DFT results

When the reaction Mo(CO)6 → Mo(CO)5* + CO at a full inhibitor layer of 1,2,4-triazole (bound by triazole + NH2* → C2H2N3* + NH3; 3.4 per nm²), less one molecule per cell, on a-Si$_{3}$N$_{4}$ surface bearing 4.3 NH$_{2}$ groups and 4.3 NH groups per nm² (1.16 nm² of surface per supercell) is calculated with rev-vdW-DF2//r2SCAN+rVV10 (remark: not checked against measurements; its edge-sharing tetrahedra may be unusually reactive; one patch of a glass that a learned potential made; the slab has a lower form), the energy of the transition state with respect to the separated reactants is 1.05 eV, the reaction barrier from the adsorbed state is 1.65 eV, the increase in TS energy caused by the inhibitor, relative to the uninhibited surface, each at its best site is 0.38 eV, the ΔE, separated reactants → adsorbed products is 0.40 eV and the energy of the separated products relative to the separated reactants is 0.49 eV.

When the reaction HfCl4 → HfCl3* + Cl* at a full inhibitor layer of aniline (bound by aniline → C6H6N* + ½ H2; 2.6 per nm²), less one molecule per cell, on bare Mo(110) (1.54 nm² cell) is calculated with rev-vdW-DF2//r2SCAN+rVV10 (remark: not checked against measurements), the energy of the transition state with respect to the separated reactants is -2.28 eV, the reaction barrier from the adsorbed state is 0.24 eV, the increase in TS energy caused by the inhibitor, relative to the uninhibited surface, each at its best site is 0.56 eV and the ΔE, separated reactants → adsorbed products is -2.57 eV.

We ran optB88-vdW//r2SCAN+rVV10 on the reaction Ru(C6H6)(chd) → Ru(chd)* + C6H6* (Ru(C6H6)(chd) = (benzene)(1,3-cyclohexadiene)ruthenium) on bare Ru(0001) (1.01 nm² cell) (remark: r2SCAN+rVV10 missed its lab check on barriers; a higher saddle may lie on the way; crowded by its periodic images; the saddle covers only part of the step) and found that its energy of the transition state with respect to the separated reactants is -2.39 eV.

When the reaction O-H* + Ru(tmm)(CO)3 → O-Ru(CO)3(tmm·H)* (Ru(tmm)(CO)3 = tricarbonyl(trimethylenemethane)ruthenium) at a full inhibitor layer of (tert-butyl)(dimethylamino)dimethylsilane (bound by SiMe2(tBu)(NMe2) + H* → SiC6H15* + C2H7N; 2.1 per nm²) on amorphous SiO2 with 4.1 OH per nm² (1.45 nm² cell) is calculated with HSE06-D3(BJ)//r2SCAN+rVV10 (remark: not checked against measurements; from a constrained structure, not a true saddle; one patch of a glass that a learned potential made; the slab has a lower form), the energy of the transition state with respect to the separated reactants is 1.26 eV, the reaction barrier from the adsorbed state is 1.95 eV and the increase in TS energy caused by the inhibitor, relative to the uninhibited surface, each at its best site is 1.14 eV.

We ran rev-vdW-DF2//r2SCAN+rVV10 on the reaction Ru(tmm)(CO)3 → Ru(tmm)(CO)2* + CO* (Ru(tmm)(CO)3 = tricarbonyl(trimethylenemethane)ruthenium) at a full inhibitor layer of acetylacetone (enol) (bound by Hacac → C5H7O2* + ½ H2; 2.4 per nm²) on bare Pt(111) slab (1.67 nm² of surface per supercell) (remark: not checked against measurements; a higher saddle may lie on the way; from a constrained structure, not a true saddle) and found that its energy of the transition state with respect to the separated reactants is 2.28 eV, its reaction barrier from the adsorbed state is 2.85 eV and its increase in TS energy caused by the inhibitor, relative to the uninhibited surface, each at its best site is 5.28 eV.

We ran r2SCAN+rVV10 on the reaction [C2H5O]* + Ru(tmm)(CO)3 → [C2H5O]Ru(tmm)(CO)2* + CO (Ru(tmm)(CO)3 = tricarbonyl(trimethylenemethane)ruthenium) at a full inhibitor layer of ethanol (bound by EtOH + OH* → C2H5O* + H2O; 5.4 per nm²) on amorphous Al$_{2}$O$_{3}$ with 7.2 OH per 100 Å² of surface (1.11 nm² of surface per supercell) (remark: not checked against measurements; one patch of a glass that a learned potential made; the slab has a lower form) and found that its energy of the transition state with respect to the separated reactants is 1.58 eV, its reaction barrier from the adsorbed state is 2.15 eV, its ΔE, separated reactants → adsorbed products is 1.44 eV and its energy of the separated products relative to the separated reactants is 1.46 eV.

We ran rev-vdW-DF2//r2SCAN+rVV10 on the reaction O-H* + MoO2Cl2 → O-MoO2Cl* + HCl at a full inhibitor layer of (dimethylamino)trimethylsilane (bound by SiMe3(NMe2) + H* → SiC3H9* + C2H7N; 3.4 per nm²), less one molecule per cell, on amorphous TiO$_{2}$ with 4.1 OH per 100 Å² of surface (1.46 nm² of surface per supercell) (remark: not checked against measurements; one patch of a glass that a learned potential made) and found that its energy of the transition state with respect to the separated reactants is 0.02 eV, its reaction barrier from the adsorbed state is 0.67 eV, its increase in TS energy caused by the inhibitor, relative to the uninhibited surface, each at its best site is 0.64 eV, its ΔE, separated reactants → adsorbed products is -0.37 eV and its energy of the separated products relative to the separated reactants is -0.19 eV.

When the reaction O-H* + HfCl4 → O-HfCl3* + HCl at a full inhibitor layer of ethanol (bound by EtOH + OH* → C2H5O* + H2O; 5.9 per nm²) on amorphous HfO$_{2}$ with 6.7 OH per 100 Å² of surface (1.19 nm² of surface per supercell) is calculated with HSE06-D3(BJ)//r2SCAN+rVV10 (remark: not checked against measurements; one patch of a glass that a learned potential made), the energy of the transition state with respect to the separated reactants is 0.81 eV, the reaction barrier from the adsorbed state is 1.55 eV, the increase in TS energy caused by the inhibitor, relative to the uninhibited surface, each at its best site is 2.57 eV, the ΔE, separated reactants → adsorbed products is -0.72 eV and the energy of the separated products relative to the separated reactants is -0.06 eV.

We ran optB88-vdW//r2SCAN+rVV10 on the reaction [C5H14NSi]* + Mo(NMe2)4 → NMe2* + [C5H14NSi]Mo(NMe2)3* (Mo(NMe2)4 = tetrakis(dimethylamido)molybdenum) at a full inhibitor layer of (dimethylamino)trimethylsilane (bound by SiMe3(NMe2) → SiC5H14N* + ½ H2; 2.0 per nm²) on bare W(110) slab (1.48 nm² of surface per supercell) (remark: not checked against measurements) and found that its energy of the transition state with respect to the separated reactants is 1.92 eV, its reaction barrier from the adsorbed state is 2.73 eV and its ΔE, separated reactants → adsorbed products is 0.21 eV.

When the reaction O-H* + Hf(OiPr)4 → O-Hf(OiPr)3* + iPrOH (Hf(OiPr)4 = tetraisopropoxohafnium) on Cu2O(100) with 5.6 bridging OH per nm² (a model of copper's native oxide) (1.43 nm² cell) is calculated with r2SCAN+rVV10 (remark: this method missed its lab check on barriers; crowded by its periodic images), the energy of the transition state with respect to the separated reactants is -1.63 eV.

We ran optB88-vdW//r2SCAN+rVV10 on the reaction [C4H10O3P]* + Ru(tmm)(CO)3 → [C4H10O3P]Ru(tmm)(CO)2* + CO (Ru(tmm)(CO)3 = tricarbonyl(trimethylenemethane)ruthenium) at a full inhibitor layer of butylphosphonic acid (bound by BuPO3H2 + H* → PC4H10O3* + H2; 5.1 per nm²), less one molecule per cell, on Si(100)-(2×1), with one H on each dimer atom (1.18 nm² cell) (remark: not checked against measurements; from a constrained structure, not a true saddle) and found that its energy of the transition state with respect to the separated reactants is 1.48 eV and its reaction barrier from the adsorbed state is 2.27 eV.

We ran r2SCAN+rVV10 on the reaction Si-C + HF → Si-F + H-C of one molecule with one Si-C bond in Si$_{40}$C$_{44}$H$_{60}$ model of a-SiC:H at 42 at% H (for cleavage of one typical Si–C bond of length 1.89 Å, Si center bound to 4 C, departing C bound to 2 H and 2 Si, angles at C of 105°, 107° and 115° to the bond) (remark: barely checked against measurements; the glass is a bond-switching model; probably about 0.2 eV too low, to judge by coupled cluster on molecules; the highest of 2 saddles; a higher saddle may lie on the way) and found that its energy of the transition state with respect to the separated reactants (free molecule and glass) is 1.87 eV and its E$_{TS}$ − E(lowest state of the molecule beside the bond) is 2.21 eV.

We ran ωB97M-V//r2SCAN+rVV10 on the reaction [C5H13O2Si]* + HfCl4 → Cl* + [C5H13O2Si]HfCl3* at a full inhibitor layer of trimethoxy(propyl)silane (bound by Si(nPr)(OMe)3 + H* → SiC5H13O2* + CH4O; 2.3 per nm²) on hydroxylated monoclinic ZrO$_{2}$($\bar{1}$11) with 4.5 bridging OH nm⁻² (1.33 nm² of surface per supercell) (remark: not checked against measurements; from a constrained structure, not a true saddle; the constraint may raise the top) and found that its energy of the transition state with respect to the separated reactants is 0.54 eV and its reaction barrier from the adsorbed state is 0.99 eV.

We ran HSE06-D3(BJ)//r2SCAN+rVV10 on the reaction PH3(g) → PH2* + H* (dissociative adsorption) at the two atoms of one dimer (bare Si and bare Si) on adsorbate-free Si(001)-2×1 with one Ga atom on the nearest crystallographically similar top site not bonded to the site (slab model with a 2.36 nm² lateral cell) (remark: r2SCAN+rVV10 missed its lab check on barriers) and found that its E$_{TS}$ − E(separated reactants) is -0.56 eV and its reverse barrier is 1.85 eV.

We ran optB88-vdW//r2SCAN+rVV10 on the reaction HfI4 → HfI3* + I* on amorphous Ta$_{2}$O$_{5}$ with 4.7 OH per 100 Å² of surface (1.27 nm² of surface per supercell) (remark: r2SCAN+rVV10 missed its lab check on barriers; a lower path may exist; one patch of a glass that a learned potential made; the saddle covers only part of the step; the slab has a lower form) and found that its energy of the transition state with respect to the separated reactants is -1.57 eV.

We ran r2SCAN+rVV10 on the reaction Ru(EtCp)2 → C14H17Ru* + H* (by C-H scission; Ru(EtCp)2 = bis(ethylcyclopentadienyl)ruthenium) at a full inhibitor layer of ethanol (bound by EtOH → C2H5O* + ½ H2; 5.4 per nm²), less one molecule per cell, on bare Co(0001) slab (1.47 nm² of surface per supercell) (remark: not checked against measurements; an unconfirmed saddle; the reference layer relaxed to a lower form) and found that its energy of the transition state with respect to the separated reactants is 0.82 eV, its reaction barrier from the adsorbed state is 1.42 eV and its increase in TS energy caused by the inhibitor, relative to the uninhibited surface, each at its best site is 1.43 eV.